{"formula": "CuLi2NiO4", "sg": "#10", "case": "neutral Li self-interstitial, 32-atom supercell", "xc": "DFT (LDA)", "mean density of states in a window of roughly ±0.4 eV centred on EF [states/eV per atom]": 0.251}
{"formula": "MgPt2Y", "sg": "#225", "case": "neutral Y on the Pt site, 32-atom supercell", "xc": "BEEF-vdW", "mean density of states in a window of roughly ±0.4 eV centred on EF [states/eV per atom]": 0.483}
{"formula": "Mg2Y2Pd8SnPb3", "sg": "Cm", "xc": "DFT-PBEsol", "mean density of states in a window of roughly ±0.4 eV centred on EF [states/eV per atom]": 0.421, "mixing enthalpy with respect to R-3m MgYPd4Sn2 and R-3m MgYPd4Pb2 [meV atom⁻¹]": -2.977}
{"formula": "Ag2Si2Sr", "sg": "#139", "case": "Cu substituting for Ag, 25% Cu substitution", "xc": "DFT-PBEsol", "mean density of states in a window of roughly ±0.4 eV centred on EF [states/eV per atom]": 0.321}
{"formula": "C3SiV4", "sg": "#194", "case": "Ta substituting for vanadium (6-fold site), 12.5% Ta substitution", "xc": "rSCAN", "mean density of states in a window of roughly ±0.4 eV centred on EF [states/eV per atom]": 0.593}
{"formula": "GeNbNi", "sg": "#62", "xc": "DFT-PBEsol", "mean density of states in a window of roughly ±0.4 eV centred on EF [states/eV per atom]": 0.617}
{"formula": "B2V", "sg": "#164", "case": "F substituting for B, 1 in every 36 substituted", "xc": "DFT-HSE06", "mean density of states in a window of roughly ±0.4 eV centred on EF [states/eV per atom]": 0.300}
{"formula": "Al2InNi4Y", "sg": "#12", "xc": "BEEF-vdW", "mean density of states in a window of roughly ±0.4 eV centred on EF [states/eV per atom]": 0.638}
{"formula": "HfZr4C5", "sg": "C2/m", "case": "neutral C vacancy (site 1 of 3), 30-atom cell", "xc": "DFT-HSE06", "mean density of states in a window of roughly ±0.4 eV centred on EF [states/eV per atom]": 0.110}
{"formula": "In2Pt", "sg": "#225", "case": "Sn substituting for Pt, 25% Sn substitution", "xc": "optB88-vdW", "mean density of states in a window of roughly ±0.4 eV centred on EF [states/eV per atom]": 0.339}
{"formula": "Co4GaGe3Y2", "sg": "#115", "case": "Si substituting for Ga, 1 in every 4 substituted", "xc": "DFT-r2SCAN", "mean density of states in a window of roughly ±0.4 eV centred on EF [states/eV per atom]": 0.722}
{"formula": "Co3Sn7", "sg": "Im-3m", "xc": "DFT (LDA)", "mean density of states in a window of roughly ±0.4 eV centred on EF [states/eV per atom]": 0.483}
{"formula": "AlGa2Ni3", "sg": "#164", "case": "Si substituting for Ga, 1 in every 12 substituted", "xc": "r2SCAN-L", "mean density of states in a window of roughly ±0.4 eV centred on EF [states/eV per atom]": 0.422}
{"formula": "1T-NbS2", "case": "Zn substituting for Nb, 11.1% Zn substitution", "xc": "DFT (LDA)", "mean density of states in a window of roughly ±0.4 eV centred on EF [states/eV per atom]": 0.448}
{"formula": "Pb2HgSnTe2Se2", "sg": "P2/m", "xc": "DFT-HSE06", "mean density of states in a window of roughly ±0.4 eV centred on EF [states/eV per atom]": 0.169}
{"formula": "CoRhV6", "sg": "#200", "xc": "DFT-PBEsol", "mean density of states in a window of roughly ±0.4 eV centred on EF [states/eV per atom]": 0.995}
{"formula": "RuSb", "sg": "Pnma", "xc": "DFT-r2SCAN", "mean density of states in a window of roughly ±0.4 eV centred on EF [states/eV per atom]": 0.814}
{"formula": "CrNi3", "sg": "P4/mmm", "xc": "DFT-r2SCAN", "mean density of states in a window of roughly ±0.4 eV centred on EF [states/eV per atom]": 1.369}
{"formula": "C3N2Zr5", "sg": "#12", "case": "Ti substituting for Zr (site 3 of 3), 1 in every 15 substituted", "xc": "DFT-HSE06", "mean density of states in a window of roughly ±0.4 eV centred on EF [states/eV per atom]": 0.194}
{"formula": "Ga2MgRh4Zn", "sg": "#123", "xc": "r2SCAN+rVV10", "mean density of states in a window of roughly ±0.4 eV centred on EF [states/eV per atom]": 0.286}
{"formula": "LaO6SrTi2", "sg": "#31", "case": "C substituting for O (site 3 of 4), 1 in every 24 substituted", "xc": "HISS", "mean density of states in a window of roughly ±0.4 eV centred on EF [states/eV per atom]": 0.167}
{"formula": "MgNiAu6", "sg": "P4/mmm", "xc": "DFT-PBEsol", "mean density of states in a window of roughly ±0.4 eV centred on EF [states/eV per atom]": 0.481}
{"formula": "Hf2S", "sg": "P63/mmc", "case": "Te substituting for S, 1 in 8", "xc": "DFT-r2SCAN", "mean density of states in a window of roughly ±0.4 eV centred on EF [states/eV per atom]": 0.428}
{"formula": "C15 TaV2", "case": "Nb substituting for Ta, 1 in every 8 substituted", "xc": "DFT-HSE06", "mean density of states in a window of roughly ±0.4 eV centred on EF [states/eV per atom]": 1.086}
{"formula": "gersdorffite-Pca21 (AsNiS)", "xc": "r2SCAN+SOC", "mean density of states in a window of roughly ±0.4 eV centred on EF [states/eV per atom]": 0.538}
{"formula": "Ag6AlIn", "sg": "#123", "xc": "HSEsol", "mean density of states in a window of roughly ±0.4 eV centred on EF [states/eV per atom]": 0.270}
{"formula": "Pd6PtRh", "sg": "#123", "xc": "DFT-r2SCAN", "mean density of states in a window of roughly ±0.4 eV centred on EF [states/eV per atom]": 1.604}
{"formula": "NiAuSn4", "sg": "P4/mmm", "xc": "DFT-r2SCAN", "mean density of states in a window of roughly ±0.4 eV centred on EF [states/eV per atom]": 0.422}
{"formula": "Au2Sc2Zn3", "sg": "#12", "case": "neutral Zn self-interstitial, 28-atom supercell", "xc": "r2SCAN-L", "mean density of states in a window of roughly ±0.4 eV centred on EF [states/eV per atom]": 0.514}
{"formula": "BaIrPtGa2", "sg": "P4/nmm", "xc": "HSEsol", "mean density of states in a window of roughly ±0.4 eV centred on EF [states/eV per atom]": 0.370}
{"formula": "D019 Fe3Ge", "sg": "P63/mmc", "case": "Li substituting for Ge, 1 in 6", "xc": "DFT-PBEsol", "mean density of states in a window of roughly ±0.4 eV centred on EF [states/eV per atom]": 0.843, "spin polarisation near the Fermi level [%]": -11.75, "net spin magnetisation per cell [Bohr magnetons]": 37.61, "largest local magnetic moment (spin contribution) [Bohr magnetons]": 2.176}
{"formula": "Ca3La2", "sg": "R-3m", "xc": "DFT-HSE06", "mean density of states in a window of roughly ±0.4 eV centred on EF [states/eV per atom]": 1.014}